formula  theory  calculated band gap [eV]  experimental value
β-Si₃N₄  PBE  4.32  Si3N4 (amorphous): band gap = 5.0 eV (stoichiometric)